Crystal & Case & Method & Remark & log₁₀ k (T = 200 °C, k in s⁻¹) & log₁₀ k (T = 300 °C, k in s⁻¹) & log₁₀ k (T = 400 °C, k in s⁻¹) \\
\hline
outward diffusion of B on Si-terminated RhSi (011) (MnP type) & axes b < a < c, 1.3 B atoms/nm², from its most stable site up to 2.15 Å deep to that on the surface & BEEF-vdW + harmonic transition-state theory on rescaled rev-vdW-DF2 geometries and vibrations & not checked against measurements; metastable, as a structure with a displaced host atom lies lower & 5.7 & 6.9 & 7.8 \\